{"formula": "TaMnRuSi", "sg": "F-43m", "xc": "DFT (r2SCAN)", "interband absorption edge [eV]": 1.10, "fraction of incident sunlight absorbed by an opaque specimen [%]": 48, "T_vis of a 10 nm film [%]": 12, "mean imaginary dielectric constant ε₂ due to interband transitions at wavelengths of 800 to 2500 nm": 1.9}
{"formula": "tetragonal NaPrCu2F8", "sg": "I422", "xc": "r2SCAN shifted to the HSE06 gap", "refractive index n (λ → ∞)": 1.49, "high-frequency dielectric constant ε∞": 2.21, "RI at 589 nm": 1.50, "Δn(λ → ∞)": 0.024, "birefringence at 589 nm": 0.026, "Abbe coefficient": 82}